HSEsol predicts that B7As3Sb4 in No. 146 (-1.2% biaxial strain parallel to (0001)) has a calculated energy band gap of 1.38 eV.
r2SCAN gives Au2Se in No. 164 a calculated energy band gap of 0.00 eV.
PBEsol predicts that Sr2AlNbO6 (strontium aluminum niobate) in No. 225 (+0.75% biaxial strain parallel to (111)) has a calculated energy band gap of 2.99 eV.
HSE06+D3(BJ) gives C8H26Al2N4 in No. 2 (3 GPa) a calculated energy band gap of 5.11 eV.
HSE06+D3 gives GaCl3 (gallium(III) chloride) in No. 2 a calculated energy band gap of 5.80 eV.
WC gives TlVF8 in No. 38 (+2% [001] uniaxial strain, lateral dimensions fixed) a calculated energy band gap of 1.56 eV.
r2SCAN predicts that NbV2W9 in No. 71 (strained +1.8% in shear between [010] and [001]) has a calculated energy band gap of 0.00 eV.
mTASK predicts that MgPd4Ag4 in I4/mmm (-3% biaxial strain in the (110) plane) has a calculated energy band gap of 0.00 eV.
HSE06 gives LiCdAlTe3 in No. 8 a calculated energy band gap of 2.17 eV.
HSE06 predicts that Ca3Ag2Sn2P4 in No. 164 has a calculated energy band gap of 0.00 eV.
PBEsol+DMFT gives Co3Ni7 in No. 12 a calculated energy band gap of 0.00 eV.
LDA gives Ti2TaRh in No. 40 a calculated energy band gap of 0.00 eV.